Simulation summary

[r²SCAN] PdAg2Au (P4/mmm): formation energy = -0.12 eV/atom
[HSE] Cu2BeSiSe4 (I-4): formation energy = -0.57 eV/atom
[r2SCAN+rVV10] La3Ge2Br3 (C2/m): formation energy = -1.64 eV/atom
[r²SCAN] K2Ag3BH4 (P3m1): formation energy = -0.24 eV/atom
[r2SCAN+rVV10] Rb3InAs2 (R-3m): formation energy = -0.49 eV/atom
[r2SCAN+rVV10] PbPtF8 (P-1): formation energy = -1.78 eV/atom
[r²SCAN] PtZn3P2 (P-4m2): formation energy = -0.12 eV/atom
[HSE] BiScO3 (C2/c): formation energy = -2.39 eV/atom